Calculated properties

Task: estimate the PBEsol result for diffusion of the pair of substitutional Mn and a vacancy on Al sites along the (112)[1-10] symmetric tilt grain boundary in θ-CuAl2 (remark: not checked against measurements; the defect's lowest form includes an antisite, and might come apart; a path might leave an antisite behind; a lower path may exist).
Answer: energy barrier to migration along [1-10] 1.48 eV, energy barrier to migration along [11-1] 1.48 eV, minimum migration barrier over directions, relative to the bulk value 0.71 eV and migration barrier in the easiest direction minus the bulk's, plus the segregation energy -0.94 eV

Q: What does HSE06 give for Si_C near the 4H-SiC(0001)/Al2O3 interface (3.2 Å into the 4H-SiC from interface 2, the C face, (000-1), of 4H-SiC against Al2O3, at a site bonded to 4 Si) (remark: one site in one model; this method missed its lab check)?
A: The Fermi level above the amorphous Al2O3 VBM at which charge states 0 and -2 have equal formation energy is 4.91 eV and the E_CBM(a-Al2O3) − ε(0/-2) is 0.53 eV.

Q: What does rev-vdW-DF2 give for atomic I adsorbed on Ir(111) precovered with 1.9 (Cp) per nm² (1.61 nm² cell) (remark: the layer has a lower arrangement that the search missed)?
A: The minimum adsorbate–surface I–Ir distance is 2.75 Å.

Q: What does rev-vdW-DF2//r²SCAN+rVV10 give for the reaction O-H* + CrO2Cl2 → O-CrO2Cl* + HCl (first ligand exchange) on α-cristobalite SiO2(101) with 4.9 single silanols per nm² (1.63 nm² cell) (remark: not checked against measurements)?
A: The energy of adsorption before reaction, with negative values for bound states is -0.36 eV, the reaction energy after desorption of the gaseous product, relative to the separated reactants is 0.02 eV, the reaction energy ΔE, separated reactants → adsorbed products (before desorption) is -0.15 eV and the desorption energy of the volatile product is 0.17 eV.

Task: estimate the rev-vdW-DF2 result for the dissociation of adsorbed HCHO into adsorbed HCO and H on Br-precovered Mo(110) (6.2 Br atoms per nm²) (1.12 nm² cell) (remark: not checked against measurements).
Answer: reaction energy at infinite separation of the adsorbed species -0.66 eV

Q: What does rev-vdW-DF2 give for an ordered monolayer of the phosphonic acid C12H11O3P (R-PO(OH)2 → RPO3H* + ½ H2, R = biphenyl-4-yl) on bare (0001)-oriented cobalt surface (4.76 molecules per nm², 2 per cell) (remark: this kind of calculation missed its lab check; such changes were mostly too negative)?
A: The work-function modification Δϕ due to the coating is -2.61 eV.

Task: estimate the HSE06 on r²SCAN geometries result for a hydroxyl's O at interstitial H (charge +1) in a-In-Ga-O (cation ratio In:Ga = 2:1) (remark: such values missed their lab check; a learned potential made the glass; some sites include a lasting rearrangement of the glass).
Answer: mean magnitude of the ¹⁷O quadrupolar coupling constant C_Q over 33 sites 5.25 MHz, smallest absolute ¹⁷O quadrupole coupling constant C_Q among 33 sites 2.96 MHz, unsigned ¹⁷O QCC (C_Q), max. over 33 sites 8.06 MHz, variability (1 SD) in the magnitude of the ¹⁷O QCC (C_Q) across 33 sites 1.30 MHz, average of abs(C_Q) for oxygen-17 over the 7 sites where it is bound to 2 In 6.57 MHz and average absolute ¹⁷O quadrupole coupling constant C_Q for the 4 sites where O is bonded to 2 In and 1 Ga 5.75 MHz

Task: estimate the harmonic transition-state theory on optB88-vdW//rev-vdW-DF2 result for the reaction Rh(MeCp)(chd)* → Rh(MeCp)* + chd* on Rh(211) precovered with 7.3 CO per nm² (1.78 nm² cell, chd: 1,3-cyclohexadiene) (remark: the same calculation in rev-vdW-DF2 missed its lab check on clean surfaces' barriers; the saddle has no imaginary mode on a rigid slab; the layer rearranges into a higher form than its reference, and a lower one may exist; the saddle is mainly another motion than the bond's breaking; may be too fast, as any rise to the separated fragments isn't counted).
Answer: log10(k_f/s⁻¹) at 200 °C -4.5, log10(k_f/s⁻¹) at 300 °C -1.6, log10(k_f/s⁻¹) at 400 °C 0.5 and log10 of the reactive sticking probability at 300 °C, assuming no blocking by the layer 0.0

Q: What does r²SCAN+rVV10 give for an MFM capacitor at V = 0 (film: Pca21 ZrO2 (001), both electrodes: TiN (111) with Ti termination) (8 cation planes thick, rock-salt TiN strained to fit the film, abrupt single-domain model, polarization counted from cubic fluorite, polarized from bottom to top, with one O moved from the film's outermost layer into the electrode at the top interface, one per 80 Å², neutral cell, planes counted from the interface that the polarization points away from) (remark: not checked against measurements; an electrode reconstructed; the defect may be spread over several sites)?
A: The electronic density of states D(E_F) in cation layer 1 is 0.25 per eV per cation, the electronic density of states D(E_F) in cation layer 2 is 0.019 per eV per cation, the electronic density of states D(E_F) in cation layer 3 is 0.0021 per eV per cation, the electronic density of states D(E_F) in cation layer 4 is 0.00070 per eV per cation, the electronic density of states D(E_F) in cation layer 5 is 0.0025 per eV per cation and the electronic density of states D(E_F) in cation layer 6 is 0.035 per eV per cation.

Q: What does r2SCAN give for heavily doped InSb (F-43m) with 3.12% substitution of Sb by C ([C] = 4.5×10²⁰ cm⁻³) (periodic array of neutral dopants, at the undoped r2SCAN+rVV10 lattice, no spin-orbit coupling) (remark: not checked against measurements; the doped cell's gap is inverted)?
A: The shift with doping of the lowest-lying state of the split conduction band minimum (CBM) is -0.218 eV, the spectral weight of the lowest level of the split conduction band edge is 84 %, the change in energy on doping of the second-lowest level arising from the conduction band edge splitting is 0.576 eV and the spectral weight (split conduction band edge, 2nd-lowest level) is 11 %.

Q: What does r2SCAN give for O-site S in beta-Ga2O3 (charge +4, on the O site with 3 Ga at 1.84 to 1.94 Å, atom: O with 1 S at 1.58 Å and 1 Ga at 1.98 Å, 1.6 Å from the defect) (remark: metastable, as the same atoms form a lower defect)?
A: The QTAIM atomic charge of O in the ground state is -1.28 e and the O Bader charge variation ΔQ with respect to the perfect lattice is 0.02 e.

Task: estimate the HSE06 result for O vacancy with added F near the amorphous La2O3/amorphous SiO2 interface (1.8 Å into the amorphous La2O3 from interface 1) (remark: one site in one model; a nearby site is lower; a lower state of another sort isn't counted; includes a wider rearrangement of the stack; not checked against measurements).
Answer: binding energy of F relative to a free F atom (positive if bound), charge state +1 before and after binding 7.28 eV

Q: What does HSE06 on r²SCAN geometries give for an In atom (bonded to 6 O; 3.62 Å from the defect) (the higher in coupling of 2 such) at an O vacancy (charge 0; the missing O was bonded to 2 In and 1 Ga; nearest metals In at 1.7 Å, In at 1.9 Å, Ga at 2.6 Å, Ga at 3.1 Å and Ga at 3.4 Å) in amorphous multicomponent oxide with In, Ga and Zn cations in a mole ratio of 3:2:1 (remark: such values missed their lab check, which had only other elements; a learned potential made the glass)?
A: The ¹¹⁵In quadrupolar coupling constant C_Q is -218 MHz.

Q: What does HSE06-D3(BJ)//r²SCAN+rVV10 with a CCSD(T) cluster correction give for the etch step (*Si)3SiCl + H2O(g) → (*Si)3Si(OH) + HCl(g) (H2O replacing Cl) on Si(111), with one Cl on each top Si atom (1.15 nm² cell) (remark: r2SCAN+rVV10 missed its lab check on barriers)?
A: The barrier height ΔE‡ above the adsorbed pre-reaction complex is 1.29 eV, the TS energy relative to isolated reactants is 1.19 eV, the backward activation energy E_a,b (adsorbed products as reference) is 1.30 eV and the overall energy barrier (largest increase from any state to a subsequent one, including desorption) is 1.29 eV.

Task: estimate the RPBE result for indium oxide (In2O3) [Ia-3] (bixbyite-type structure, in tension along [111], other stresses relaxed).
Answer: σ_true at 11.1% tensile strain 9.89 GPa, σ_true at 12.5% tensile strain 9.67 GPa and σ_true at 15% tensile strain 8.89 GPa

Q: What does r²SCAN on HSE06 geometries give for Mg on Zr's site next to Ta on Zr's site in monoclinic ZrO2 [P21/c] (charge -2, spin 1/2, about C1 symmetry, nucleus: Mg with 6 O at 2.04 to 2.28 Å, part of the defect, 3.17 Å from the atom with the most spin) (remark: the isotropic part lacks core polarization)?
A: The ²⁵Mg isotropic hyperfine coupling constant is -0.77 MHz and the axial component b of the ²⁵Mg hyperfine tensor (A_∥ = A_iso + 2b) is -0.11 MHz.